{"formula": "monoclinic MgGa₂Te₂Se₂", "sg": "C2, no. 5", "xc": "DFT (PBEsol)", "mean electron mass [m_e]": 0.17}
{"formula": "trigonal SrBePH", "sg": "P3m1, no. 156", "xc": "DFT-LDA", "mean electron mass [m_e]": 0.87}
{"formula": "rhombohedral CsOsF₆ (caesium hexafluoroosmate(V))", "sg": "R3̄m, no. 166", "case": "+3.6% shear strain between [1-100] and [11-20]", "xc": "HSE12s", "remark": "without LO-TO splitting", "top optical phonon [cm-1]": 714}
{"formula": "trigonal BaCo₂F₆", "sg": "P3̄1m, no. 162", "case": "+1.6% uniaxial strain along [11-20]", "xc": "HSE06 hybrid DFT", "net moment [μB/atom]": 0.67}
{"formula": "trigonal HgAlSF", "sg": "P3m1, no. 156", "xc": "vdW-DF3-opt2", "remark": "doubtful", "hole mass (harmonic mean over directions) [m_e]": 0.731}
{"formula": "SrLaAg2Si2", "sg": "P-3m1", "xc": "r2SCAN meta-GGA", "resistivity times mean free path, ρλ (along c) [10⁻¹⁶ Ω m²]": 614.3}
{"formula": "cubic Ti₆IrBi", "sg": "Pm3̄, no. 200", "case": "+0.5% biaxial strain in the (001) plane", "xc": "HISS", "energy relative to the unstrained cell [meV/atom]": 0.841, "mean in-plane stress, positive in tension [GPa]": 1.576}
{"formula": "hexagonal ordered NaCd₀.₅Zn₀.₅P", "sg": "P6̄m2, no. 187", "xc": "DFT-LDA", "volume [Å³/atom]": 20.1}
{"formula": "La2AlGaO6", "sg": "R-3", "xc": "HSE06 hybrid DFT", "theoretical band gap [eV]": 5.89}
{"formula": "cubic PtPd₆Cu", "sg": "Fm3̄m, no. 225", "xc": "HSE06 hybrid DFT", "theoretical band gap [eV]": 0.00}
{"formula": "rhombohedral Pb₇Se₆Te", "sg": "R3m, no. 160", "xc": "DFT (PBEsol)", "mean electron mass [m_e]": 0.37}
{"formula": "trigonal Mg₆IrRh₂", "sg": "P3̄m1, no. 164", "xc": "HSE06 hybrid DFT", "volume [Å³/atom]": 16.5}